Computed values

| crystal | symmetry | system | theory | remark | result | measured |
|---|---|---|---|---|---|---|
| (010)-oriented LaTeO<sub>4</sub>F surface | C2/m | 7.6 Å slab | LDA | - | theoretical direct band gap 3.099 eV | - |
| (100)-oriented tetragonal HfO<sub>2</sub> surface | - | 3.6 Å slab | r²SCAN | - | electron affinity 1.97 eV | HfO2 (phase not stated): electron affinity = 2.7 eV |
| Rb<sub>2</sub>NaRhBr<sub>6</sub> | - | slab cut parallel to the (10-10) plane, ~13 Å thick, indexed on the ordered crystal's axes | HSE06 | - | theoretical direct band gap 3.211 eV | - |
| Sr<sub>4</sub>RuGaO<sub>8</sub> | Cmmm | neutral Sr vacancy (site 1 of 2), 28-site supercell, all Δμ = 0 relative to the elemental phases | r²SCAN | not the ground state | defect formation energy 8.35 eV | - |
| Cr2NiB2 | Immm | - | MACE-MPA-0 (machine-learned potential) | without LO-TO splitting | highest phonon wavenumber at q = 0 (without LO–TO splitting) 820 cm⁻¹ | - |
| Sr<sub>2</sub>MgAu<sub>3</sub>Al<sub>4</sub> | P-4m2 | neutral native Sr interstitial, 30-site supercell, all Δμ = 0 relative to the elemental phases | BEEF-vdW | doubtful: it includes the strain energy of another functional's geometry | defect formation energy 3.43 eV | - |
| Ag<sub>4</sub>AlGa | P321 | - | PBEsol | - | electronic density of states near the Fermi level (within about 0.4 eV) 0.285 states/eV per atom; alloy formation enthalpy from the P-62m parent compounds Ag<sub>2</sub>Al and Ag<sub>2</sub>Ga 0.016 meV atom⁻¹ | - |
| W2MoS4Te2 | - | sheet | vdW-DF3-opt2 | doubtful | ionization potential 4.94 eV | - |
| BaSrPt<sub>2</sub>Ga<sub>2</sub> | P-3m1 | - | r²SCAN | - | lattice parameter a 4.348 Å; cell length c 9.306 Å; crystallographic density D<sub>x</sub> 8.225 g/cm3; average nearest-neighbor distance 2.814 Å; minimum nearest-neighbour distance 2.510 Å | - |
| InSiTe<sub>3</sub> | C2/m | - | r2SCAN+D3(BJ) | - | reciprocal of the direction-averaged inverse hole effective mass 0.422 m0 | - |
| BaSrCdPBi | Cmc21 | (100) surface, 9.2 Å film | HISS | - | theoretical direct band gap 0.979 eV | - |
| RbKAgAs | P2<sub>1</sub>/m | - | PBEsol | - | isotropic shear modulus μ (Hill approximation) 10.65 GPa; Hill-averaged Young's modulus 27.46 GPa; ν<sub>H</sub> 0.288; longitudinal sound velocity v<sub>l</sub> (polycrystalline) 2.926 km s⁻¹; polycrystalline shear wave velocity 1.595 km s⁻¹; θ<sub>D</sub> from the mean sound velocity 169.6 K | - |